DFT results

gas-phase fragmentation of AlHCl2⁺ to H⁺ and neutral AlCl2 by ωB97M-V//ωB97X-D3(BJ) (remark: not checked against measurements) -> dissociation energy at 0 K 5.93 eV
gas-phase fragmentation of CCl2Br⁺ to Br⁺ and neutral CCl2 by ωB97M-V//ωB97X-D3(BJ) (remark: not checked against measurements) -> dissociation energy at 0 K 5.92 eV
the gas-phase dissociation GaCl2(NH2)⁺ → GaCl(NH2)⁺ + Cl by ωB97M-V//ωB97X-D3(BJ) (remark: not checked against measurements) -> dissociation energy at 0 K 1.95 eV
gas-phase reaction LaHCl2⁻ → LaHCl + Cl⁻ by ωB97M-V//ωB97X-D3(BJ) (remark: not checked against measurements) -> dissociation energy at 0 K 2.98 eV
SiH2(OSiH3)⁻(g) → SiH(OSiH3)⁻(g) + H(g) by ωB97M-V//ωB97X-D3(BJ) (remark: not checked against measurements) -> dissociation energy at 0 K 3.26 eV
gas-phase dissociation TeH(NHMe)⁻ (in loosely held pieces) → TeH⁻ + NHMe by ωB97M-V//ωB97X-D3(BJ) (remark: not checked against measurements) -> dissociation energy at 0 K 0.39 eV
gas-phase dissociation tBuSH⁺ → CH3C(CH2)(CH3)SH⁺ (rearranged) + H, parent molecule: tert-butanethiol by ωB97M-V//ωB97X-D3(BJ) (remark: not checked against measurements) -> dissociation energy at 0 K 1.49 eV
gas-phase fragmentation of YI2⁺ to I⁺ and neutral YI by ωB97M-V//ωB97X-D3(BJ) (remark: not checked against measurements; includes a large, rough spin-orbit shift) -> dissociation energy at 0 K 7.27 eV
gas-phase dissociation Mo(NtBu)(NH2)⁺ → Mo(NtBu) + NH2⁺ by ωB97M-V//ωB97X-D3(BJ) (remark: not checked against measurements; a ground state's spin is unsure) -> dissociation energy at 0 K 8.50 eV
gas-phase reaction CI2⁻ → CI + I⁻ by ωB97M-V//ωB97X-D3(BJ) (remark: not checked against measurements) -> dissociation energy at 0 K 1.28 eV
gas-phase dissociation Htfac⁻ → CH3C(O)CHC(CF2)OH + F⁻, parent molecule: trifluoroacetylacetone (enol) by ωB97M-V//ωB97X-D3(BJ) (remark: not checked against measurements) -> dissociation energy at 0 K 2.35 eV
gas-phase dissociation HfCl4(thf)⁻ → HfCl4⁻ + THF, thf: tetrahydrofuran by ωB97M-V//ωB97X-D3(BJ) (remark: not checked against measurements) -> dissociation energy at 0 K 0.47 eV
the gas-phase dissociation AlCl(NMe2)⁺ → AlCl + NMe2⁺ by ωB97M-V//ωB97X-D3(BJ) (remark: not checked against measurements; unsure, as CCSD(T) disagrees; a ground state's spin is unsure; the ion is taken intact, though it has a lower isomer) -> dissociation energy at 0 K 3.53 eV
gas-phase dissociation n-C3F7OCH3⁺ (in loosely held pieces) → CH3OCF2CFCF3 + F⁺, parent molecule: heptafluoropropyl methyl ether by ωB97M-V//ωB97X-D3(BJ) (remark: not checked against measurements) -> dissociation energy at 0 K 11.47 eV
gas-phase dissociation AsMe2Ph⁺ → AsMe2⁺ + Ph by ωB97M-V//ωB97X-D3(BJ) (remark: not checked against measurements) -> dissociation energy at 0 K 3.28 eV
CoOBr2⁻(g) → CoOBr⁻(g) + Br(g) by ωB97M-V//ωB97X-D3(BJ) (remark: not checked against measurements; unsure, as CCSD(T) disagrees; the double hybrid and the other functionals disagree) -> dissociation energy at 0 K 2.78 eV